Computed values

| compound | symmetry | case | method | remark | ΔE (vs. P4/nmm phase) [meV per atom] |
|---|---|---|---|---|---|
| ordered PbS0.5Se0.5 | P4mm | - | DFT (PBEsol) | doubtful: it includes the strain energy of another functional's geometry | 3.07 |
| WS3 | P6/mmm | - | PBE+D3(BJ) | doubtful | 15.60 |
| rhombohedral yttrium oxide fluoride | - | C2/m before relaxation | WC | doubtful: it includes the strain energy of another functional's geometry | -13.33 |
| FeSe (ferrous selenide) | P6_3/mmc | - | DFT-LDA | doubtful: it includes the strain energy of another functional's geometry | 96.35 |
| InBi (indium monobismuthide) | F-43m | - | DFT (PBE) | doubtful: it includes the strain energy of another functional's geometry | 11.29 |